Simulation summary

A surface Al atom (bonded to F and 3 O, and to N of the adsorbate; 1.6 Å below the adsorbate-free surface's top heavy atom) beside intact adsorbed SiH(NMe2)3 on amorphous Al2O3 with 7.2 F per nm² (coverage 0.90 per nm²) was studied in r2SCAN on r2SCAN+rVV10 geometries (remark: one small patch, and a learned potential made the glass; the surface is metastable, as it has a lower form), where its net Bader charge of the aluminum atom in the ground state equals 2.51 e and its Bader charge of Al with the core hole (hole charge included) equals 2.90 e.